Q: What does r2SCAN+rVV10 give for C₂₀H₂₄N₂O₆ (P-1)?
A: The electrons per atom (filled shells, N 2p) is 2.9 and the band centre from the valence band top (filled shells, N 2p) is -4.17 eV.

Task: estimate the r2SCAN meta-GGA result for NbNiGe (I4/mmm).
Answer: electrons per atom (filled shells, Ge 4p) 3.0 and band centre from the Fermi level (filled shells, Ge 4p) -4.15 eV

Q: What does r2SCAN meta-GGA give for Ba₅Re₃O₁₅(NO₃) (P6₃cm)?
A: The electrons per atom (filled shells, O 2p) is 4.9 and the band centre from the valence band top (filled shells, O 2p) is -2.52 eV.

Task: estimate the r2SCAN meta-GGA result for AcBi₂O₄Br (P4/mmm).
Answer: electrons per atom (filled shells, Bi 6s) 1.7, band centre from the valence band top (filled shells, Bi 6s) -8.26 eV, electrons per atom (filled shells, Bi 6p) 1.4, band centre from the valence band top (filled shells, Bi 6p) -3.13 eV, electrons per atom (filled shells, Ac 6d) 1.0 and band centre from the valence band top (filled shells, Ac 6d) -2.51 eV

Q: What does r2SCAN meta-GGA give for CrB-type YCo?
A: The electrons per atom (filled shells, Y 4d) is 2.1, the band centre from the Fermi level (filled shells, Y 4d) is -1.80 eV, the electrons per atom (filled shells, Co 3d) is 7.9 and the band centre from the Fermi level (filled shells, Co 3d) is -2.14 eV.

Q: What does r2SCAN meta-GGA give for Mn₆AlSi (P4/mmm)?
A: The electrons per atom (filled shells, Mn 3d) is 5.8, the band centre from the Fermi level (filled shells, Mn 3d) is -2.68 eV, the electrons per atom (filled shells, Al 3p) is 2.8, the band centre from the Fermi level (filled shells, Al 3p) is -3.37 eV, the electrons per atom (filled shells, Si 3p) is 3.4 and the band centre from the Fermi level (filled shells, Si 3p) is -4.24 eV.

Task: estimate the r2SCAN meta-GGA result for Fr₃BeH₅ (I4/mcm).
Answer: electrons per atom (filled shells, H 1s) 1.3 and band centre from the valence band top (filled shells, H 1s) -2.04 eV

Task: estimate the r2SCAN+rVV10 result for CsKBa₂I₆ (R3).
Answer: electrons per atom (filled shells, Cs 5p) 6.0, band centre from the valence band top (filled shells, Cs 5p) -6.90 eV, electrons per atom (filled shells, K 3p) 6.0, band centre from the valence band top (filled shells, K 3p) -12.37 eV, electrons per atom (filled shells, Ba 5p) 6.0 and band centre from the valence band top (filled shells, Ba 5p) -11.86 eV

Task: estimate the r2SCAN meta-GGA result for YRhInGa4 (P4/mmm).
Answer: electrons per atom (filled shells, In 5p) 2.0, band centre from the Fermi level (filled shells, In 5p) -3.52 eV, electrons per atom (filled shells, Ga 4s) 1.1, band centre from the Fermi level (filled shells, Ga 4s) -6.66 eV, electrons per atom (filled shells, Ga 4p) 1.9 and band centre from the Fermi level (filled shells, Ga 4p) -3.62 eV

Q: What does r2SCAN meta-GGA give for LaPt₂Ga (Pnma)?
A: The electrons per atom (filled shells, La 5d) is 1.9, the band centre from the Fermi level (filled shells, La 5d) is -3.16 eV, the electrons per atom (filled shells, La 4f) is 0.2, the band centre from the Fermi level (filled shells, La 4f) is -2.42 eV, the electrons per atom (filled shells, Pt 5d) is 9.0 and the band centre from the Fermi level (filled shells, Pt 5d) is -3.43 eV.

Task: estimate the r2SCAN meta-GGA result for AgPt(SO₄)₂ (C2/m).
Answer: electrons per atom (filled shells, Ag 4d) 9.9, band centre from the valence band top (filled shells, Ag 4d) -1.09 eV, electrons per atom (filled shells, Pt 5d) 8.0, band centre from the valence band top (filled shells, Pt 5d) -2.91 eV, electrons per atom (filled shells, S 3p) 1.3 and band centre from the valence band top (filled shells, S 3p) -7.46 eV

Task: estimate the r2SCAN+U result for KMn(CO₃)F (P-6c2).
Answer: electrons per atom (filled shells, K 3p) 6.0, band centre from the valence band top (filled shells, K 3p) -12.12 eV, electrons per atom (filled shells, Mn 3d) 5.2, band centre from the valence band top (filled shells, Mn 3d) -1.95 eV, electrons per atom (filled shells, C 2p) 1.4 and band centre from the valence band top (filled shells, C 2p) -6.63 eV